Computed values

r2SCAN predicts that Ba3HfTa4O15 (Pc) has a density-of-states mass of conduction electrons of 2.8 m_e, a conduction band effective density of states Nc at room temperature of 1.1e+20 per cm³, an energy difference between the first and second conduction bands of 0.00 eV, a hole eff. mass of 3.7 m_e, a hole DOS effective mass of 7.5 m_e and a hole effective density of states (Nv) at room temperature of 5.1e+20 per cm³.